DFT results

| Formula | Symmetry | System | Method | Remark | Result | expt. |
|---|---|---|---|---|---|---|
| rhombohedral ZnSiO3 (zinc metasilicate) | R32, No. 155 | +3.6% strain along [0001], no Poisson relaxation | LDA | doubtful | direction-averaged hole mass mh (harmonic mean) 2.003 m0 | - |
| BiSbTe3 | Pmc21 | - | PBE | - | direction-averaged hole mass mh (harmonic mean) 0.222 m0 | BiSbTe3 (R-3m): hole mass 0.14 m_e (single crystal, cyclotron mass, p-type metallic sample, Shubnikov-de Haas oscillations) |
| tetragonal Ba2AlTaO6 (barium aluminum tantalate) | P4/mmm, No. 123 | - | PBEsol | doubtful | direction-averaged hole mass mh (harmonic mean) 1.344 m0 | - |
| monoclinic GaAl2N2P | P2_1, No. 4 | uniaxial strain ε = +2% along [100] | PBEsol+D3 | - | direction-averaged hole mass mh (harmonic mean) 0.462 m0 | - |
| Mg2SnGeO4 | Cm | -3% uniaxial strain along [100], other dimensions held | rev-vdW-DF2 | - | direction-averaged hole mass mh (harmonic mean) 0.633 m0; strain energy per atom 6.768 meV atom⁻¹; uniaxial stress σ (positive in tension) -5.494 GPa | - |
| α-silicon nitride | - | (0001)-plane biaxial strain: -0.5% | GFN1-xTB (tight binding) | doubtful | direction-averaged hole mass mh (harmonic mean) 2.516 m0 | - |
| rhombohedral Ag3AsSe3 | R3c, No. 161 | (0001)-plane biaxial strain: +0.5% | PBEsol | - | direction-averaged hole mass mh (harmonic mean) 0.347 m0; strain energy per atom 0.169 meV atom⁻¹; average in-plane stress (tensile positive) 0.260 GPa | - |
| monoclinic Sn3S2Se | C2/m, No. 12 | - | rSCAN | - | direction-averaged hole mass mh (harmonic mean) 0.116 m0 | - |
| monoclinic MgZn3O4 | Cm, No. 8 | (100)-plane biaxial strain: -3% | PBE | - | direction-averaged hole mass mh (harmonic mean) 0.709 m0; strain energy per atom 14.90 meV atom⁻¹; average in-plane stress (tensile positive) -6.633 GPa | - |
| orthorhombic Sr2Ca2As2O | Cmm2, No. 35 | (100)-plane biaxial strain: -2% | rev-vdW-DF2 | - | direction-averaged hole mass mh (harmonic mean) 0.451 m0 | - |
| Zn2Ga3AlO8 | R-3m | +0.75% biaxial strain in the (0001) plane | PBEsol | doubtful | direction-averaged hole mass mh (harmonic mean) 2.005 m0 | - |
| cubic Zn3P2 (zinc phosphide) | Ia-3, No. 206 | - | PBE | doubtful: the gap is so narrow that the bands may be inverted | direction-averaged hole mass mh (harmonic mean) 0.200 m0 | - |
| monoclinic WMo3S6Se2 | Pm, No. 6 | uniaxial strain ε = +0.5% along [010] | GFN1-xTB (tight binding) | doubtful: it relaxed to a cell whose proportions differ from the given one's by over 8% | direction-averaged hole mass mh (harmonic mean) 0.960 m0; strain energy per atom 0.206 meV atom⁻¹; uniaxial stress σ (positive in tension) 0.737 GPa | - |
| BaPbTi2O6 | Amm2 | - | r2SCAN | doubtful | direction-averaged hole mass mh (harmonic mean) 1.286 m0 | - |
| Ge4SSe2Te | Pm | -3% uniaxial strain along [010] | LDA | - | direction-averaged hole mass mh (harmonic mean) 0.505 m0 | - |
| monoclinic HfZr2TiO8 | Pm, No. 6 | - | PBEsol | - | direction-averaged hole mass mh (harmonic mean) 2.622 m0 | - |
| orthorhombic BiSbO4 (bismuth antimonate) | Cmmm, No. 65 | - | r2SCAN | - | direction-averaged hole mass mh (harmonic mean) 0.707 m0 | - |
| hexagonal Sc2LuAlO6 | P-6m2, No. 187 | - | r2SCAN | - | direction-averaged hole mass mh (harmonic mean) 1.230 m0 | - |
| monoclinic TiSiO4 (titanium orthosilicate) | C2, No. 5 | (100)-plane biaxial strain: +1% | PBE | - | direction-averaged hole mass mh (harmonic mean) 1.596 m0 | - |
| monoclinic ZrGeSiS6 | P2, No. 3 | - | PBE | doubtful | direction-averaged hole mass mh (harmonic mean) 1.280 m0 | - |
| monoclinic La2LuAlO6 | C2/m, No. 12 | uniaxial strain ε = -2.4% along [010] | PBEsol | - | direction-averaged hole mass mh (harmonic mean) 1.264 m0; strain energy per atom 5.270 meV atom⁻¹; uniaxial stress σ (positive in tension) -5.449 GPa | - |
| W2Se3Te | P3m1 | at 4 GPa | rev-vdW-DF2 | - | direction-averaged hole mass mh (harmonic mean) 0.884 m0 | - |
| orthorhombic SbSCl (antimony sulfochloride) | Pnma, No. 62 | - | r²SCAN+D3(BJ) | - | direction-averaged hole mass mh (harmonic mean) 0.691 m0 | - |
| monoclinic Sn3Si3N8 | Pm, No. 6 | (010)-plane biaxial strain: +1.2% | PBEsol | doubtful | direction-averaged hole mass mh (harmonic mean) 1.910 m0 | - |
| cubic K3TeF | Pm-3m, No. 221 | (001)-plane biaxial strain: +1.2% | TASK | - | direction-averaged hole mass mh (harmonic mean) 0.992 m0 | - |
| Mg3Zn2O5 | C2/m | +1.6% biaxial strain in the (001) plane, other dimensions held | PBE | doubtful | direction-averaged hole mass mh (harmonic mean) 0.996 m0 | - |
| trigonal Cs4RhAuC4 | P-3m1, No. 164 | - | PBE | doubtful | direction-averaged hole mass mh (harmonic mean) 3.284 m0 | - |
| ScGa2AlO6 | Cm | +1.5% biaxial strain in the (100) plane | LAK | doubtful | direction-averaged hole mass mh (harmonic mean) 2.720 m0 | - |
| monoclinic Mg5ZnO6 | C2/m, No. 12 | uniaxial strain ε = -3.6% along [100] | GLLB-SC | - | direction-averaged hole mass mh (harmonic mean) 2.103 m0 | - |
| monoclinic Ge3Si3N8 | Pm, No. 6 | (100)-plane biaxial strain: -0.75% | PBEsol | doubtful | direction-averaged hole mass mh (harmonic mean) 1.316 m0 | - |
| tetragonal Ba4PbSn5O15 | P4/mmm, No. 123 | - | WC | doubtful: the gap is so narrow that the bands may be inverted | direction-averaged hole mass mh (harmonic mean) 1.714 m0 | - |
| trigonal KAgI2 (potassium diiodoargentate) | P-3m1, No. 164 | - | PBE+D4 | - | direction-averaged hole mass mh (harmonic mean) 0.811 m0 | - |